DFT results

* (NH4)2Mn3(P2O7)2·2H2O in P21/c: r2SCAN+U+rVV10 formation energy -1.7 eV per atom
* La2Ni2Al in P4/mbm: r2SCAN formation energy -0.4 eV per atom
* Ca2GaSi in Amm2: r2SCAN formation energy -0.6 eV per atom
* MgPd2In3 in Cmcm: r2SCAN formation energy -0.5 eV per atom
* Ca2Ru3CuGe4 in P-4m2: r2SCAN formation energy -0.5 eV per atom
* LaNdCl6 in P-6: r2SCAN+rVV10 formation energy -2.8 eV per atom
* Ag2AuSiS4 in I-42m: r2SCAN formation energy -0.3 eV per atom
* Sr2PtAuAl4 in Amm2: r2SCAN formation energy -0.7 eV per atom
* ScNi2Al4 in Pnma: r2SCAN formation energy -0.6 eV per atom
* BaPd4P2 in Cmmm: r2SCAN formation energy -0.7 eV per atom
* LiCa2LaTe4 in P2/m: r2SCAN+rVV10 formation energy -1.7 eV per atom
* Sc6NiCu in I4/mmm: r2SCAN formation energy -0.1 eV per atom
* Zr2Mn3Al in C2/m: r2SCAN formation energy -0.3 eV per atom
* ordered SrAg2Sb0.5As1.5 in P-4m2: r2SCAN formation energy -0.5 eV per atom
* ordered YGa1.5Al0.5 in Cm: r2SCAN formation energy -0.7 eV per atom
* Pt2FeAl in Pmmn: r2SCAN formation energy -0.7 eV per atom
* Cu2MoO4 in Fddd: r2SCAN formation energy -1.4 eV per atom
* Li4Sm3Ge4 in Immm: r2SCAN formation energy -0.8 eV per atom
* Ti2ZnIn in P4/mmm: r2SCAN formation energy -0.3 eV per atom
* PtAg2Au in C2/m: r2SCAN formation energy -0.1 eV per atom
* Th4Si2AsSe in I4/mmm: r2SCAN+rVV10 formation energy -1.3 eV per atom
* LaYAu2 in P4/mmm: r2SCAN formation energy -0.9 eV per atom
* K3U2ZrS6 in C2/m: r2SCAN+rVV10 formation energy -1.8 eV per atom
* Hf4Zn3Al in Pmm2: r2SCAN formation energy -0.3 eV per atom